{"compound": "pentavanadium octasulfide", "space_group": "C2/m", "system": "zinc at the vanadium position (site 1 of 3), site fraction 1/10", "method": "GGA-PBEsol", "density of electronic states g(E) within roughly 0.4 eV on either side of the Fermi level [states/eV per atom]": 0.669, "spin polarisation near the Fermi level [%]": 8.79, "net spin magnetic moment per cell [μ_B]": 0.619, "highest spin moment of any atom [μ_B]": 1.332}
{"compound": "In7AsSb6", "space_group": "R3m", "method": "WC", "density of electronic states g(E) within roughly 0.4 eV on either side of the Fermi level [states/eV per atom]": 0.072}
{"compound": "Hf5Zn2Al", "space_group": "Fmmm", "method": "OFR2", "density of electronic states g(E) within roughly 0.4 eV on either side of the Fermi level [states/eV per atom]": 0.811}
{"compound": "HgSnBi2", "space_group": "Fm-3m", "system": "aluminum at the tin position, site fraction 1/8", "method": "HSE", "density of electronic states g(E) within roughly 0.4 eV on either side of the Fermi level [states/eV per atom]": 0.547}
{"compound": "HfZr2S3Te3", "space_group": "P1", "method": "MS1", "density of electronic states g(E) within roughly 0.4 eV on either side of the Fermi level [states/eV per atom]": 0.177}
{"compound": "Pd2CuIn", "space_group": "I4/mmm", "method": "HSE", "density of electronic states g(E) within roughly 0.4 eV on either side of the Fermi level [states/eV per atom]": 0.216}
{"compound": "Ge3Si7C2", "space_group": "Cm", "method": "GGA-PBEsol", "density of electronic states g(E) within roughly 0.4 eV on either side of the Fermi level [states/eV per atom]": 0.085}
{"compound": "AgCu2Zn3", "space_group": "P4/mmm", "system": "neutral silver-on-zinc antisite (14-fold site), 24-site supercell", "method": "HISS", "remark": "doubtful", "density of electronic states g(E) within roughly 0.4 eV on either side of the Fermi level [states/eV per atom]": 0.190}
{"compound": "La8SiBi5", "space_group": "I-4", "system": "neutral bismuth monovacancy (site 1 of 2), 28-site supercell", "method": "r²SCAN", "density of electronic states g(E) within roughly 0.4 eV on either side of the Fermi level [states/eV per atom]": 0.957}
{"compound": "W2V2S5Se3", "space_group": "P3m1", "system": "neutral fluorine interstitial, 36-site supercell", "method": "optB88-vdW", "density of electronic states g(E) within roughly 0.4 eV on either side of the Fermi level [states/eV per atom]": 0.302, "spin polarisation near the Fermi level [%]": -16.00, "net spin magnetic moment per cell [μ_B]": 3.075, "highest spin moment of any atom [μ_B]": 0.887}
{"compound": "indium monobismuthide", "space_group": "P4/nmm", "system": "phosphorus at the bismuth position, P doping level: 6.25%", "method": "r²SCAN", "remark": "doubtful: it relaxed to a cell whose proportions differ from the given one's by over 8%", "density of electronic states g(E) within roughly 0.4 eV on either side of the Fermi level [states/eV per atom]": 0.298}
{"compound": "CaAuGa6", "space_group": "P4/mmm", "method": "HISS", "density of electronic states g(E) within roughly 0.4 eV on either side of the Fermi level [states/eV per atom]": 0.232}